Calculated properties

When Ni4 Sb1 Zn1 (space group C2/m) is calculated with r2SCAN, the L* is 76, the colour parameter a* is 2, the CIELAB b* (+ yellow, − blue) is 11 and the metric chroma C*ab is 11. We ran r2SCAN on RbLiSeO₃·2H₂O (space group P1) and found that its hole band mass in a direction inclined at 2° to [100] is 1.7 m0 and its hole mass 12° off [011̄] is 23 m0.